Simulation summary

cubic VLiF6 (space group Fm-3m) | GGA-PBE | volume per atom 14.4 A^3/atom
orthorhombic iron(III) oxybromide (space group Pca2_1) | r²SCAN+U+rVV10 | E_f -1.15 eV atom⁻¹